Relaxed structures from a DFT study of the recoil ejection of Cl from the surface of initially bare Al(110), then modified (added Cl: 2.2 per nm²)

They can include metastable forms, forms that only their symmetry keeps from distorting, and reference structures, such as a clean host or a free molecule. Many lattices were held, and may come from another functional. Learned potentials proposed many of the starting structures, and made any amorphous part.

A slab (64 Al and 2 Cl atoms), relaxed in r2SCAN with the first 24 atoms held:
66
Lattice="11.281 0 0 0 7.9769 0 0 0 26.1" pbc="T T F"
Al 1.41 1.994 2
Al 4.23 1.994 2
Al 7.051 1.994 2
Al 9.871 1.994 2
Al 1.41 5.983 2
Al 4.23 5.983 2
Al 7.051 5.983 2
Al 9.871 5.983 2
Al 0 0 3.41
Al 2.82 0 3.41
Al 5.641 0 3.41
Al 8.461 0 3.41
Al 0 3.988 3.41
Al 2.82 3.988 3.41
Al 5.641 3.988 3.41
Al 8.461 3.988 3.41
Al 1.41 1.994 4.82
Al 4.23 1.994 4.82
Al 7.051 1.994 4.82
Al 9.871 1.994 4.82
Al 1.41 5.983 4.82
Al 4.23 5.983 4.82
Al 7.051 5.983 4.82
Al 9.871 5.983 4.82
Al 0.005 0 6.228
Al 8.455 0 6.242
Al 0.006 3.988 6.242
Al 8.455 3.988 6.228
Al 2.824 0 6.251
Al 5.634 0 6.258
Al 2.827 3.988 6.258
Al 5.636 3.988 6.252
Al 1.419 1.985 7.725
Al 4.23 1.994 7.746
Al 7.041 2.003 7.725
Al 9.871 1.993 7.703
Al 1.419 5.991 7.725
Al 4.23 5.982 7.746
Al 7.041 5.973 7.725
Al 9.871 5.982 7.703
Al 2.806 -0.001 9.149
Al 8.471 -0.001 9.1
Al 5.655 3.988 9.148
Al 8.451 3.988 9.112
Al 11.271 3.988 9.1
Al 0.009 7.976 9.112
Al 5.623 -0.001 9.176
Al 2.837 3.988 9.176
Al 9.871 1.993 10.545
Al 9.871 5.982 10.545
Al 1.406 2.026 10.617
Al 7.054 1.96 10.618
Al 1.406 5.948 10.617
Al 7.054 6.015 10.617
Al 4.23 1.993 10.682
Al 4.23 5.981 10.681
Al 5.699 3.987 11.878
Al 8.467 3.987 11.855
Al 11.219 3.987 11.851
Al 2.762 7.976 11.878
Al 8.522 7.976 11.851
Al 11.274 7.976 11.856
Al 2.816 3.987 12.042
Al 5.643 7.975 12.042
Cl 2.775 3.984 14.179
Cl 5.69 7.968 14.179
